DFT results

Crystal & Space group & System & Functional & Work function [eV] & observed \\
\hline
FePt2Zn(100) slab & P4/mmm, No. 123 & terminated by a half-occupied layer of Pt, with FeZn beneath & DFT (r2SCAN) & 4.5 & - \\
AlB2-type hafnium diboride(10-10) slab & - & terminated by a half-occupied layer of Hf, with B beneath & DFT (r2SCAN) & 3.4 & HfB2 (P6/mmm): work function 3.5 eV (thermionic emission) \\
Co2MnAl & Fm-3m & (111) surface, ending in Mn over Co & DFT (r2SCAN) & 3.8 & - \\
MgIr3Si7(0001) slab & R-3c, No. 167 & terminated by a half-occupied layer of Mg, with 3 Si beneath & DFT (r2SCAN) & 4.4 & - \\
Hf2Ag & I4/mmm & (001) surface, ending in Hf over Hf & DFT (r2SCAN) & 3.9 & - \\
AuRuTe4(10-1) slab & P2/m, No. 10 & Te-terminated, with Au beneath & r²SCAN+rVV10 & 5.3 & - \\
Sr5BiNi2O10(101) slab & I4/mmm, No. 139 & Sr-terminated, with O beneath & DFT (r2SCAN) & 4.2 & - \\
CoNi7Si8(01-1) slab & P-1, No. 2 & Ni-terminated, with Si, Si and Ni beneath & DFT (r2SCAN) & 4.8 & - \\
Tb2Al3Si2(001) slab & C2/m, No. 12 & Si-terminated, with Tb beneath & DFT (r2SCAN) & 3.7 & - \\
TaVW(001) slab & Imma, No. 74 & terminated by 2 V, with Ta beneath & DFT (r2SCAN) & 3.5 & - \\
Ce5AgSn3(0001) slab & P6_3/mcm, No. 193 & Ce2Ag-terminated, with Ce3Sn3 beneath & DFT (r2SCAN) & 2.8 & - \\
MnCoGe & P3m1 & (0001) surface, ending in Ge over Co, Mn and Ge & DFT (r2SCAN) & 4.6 & - \\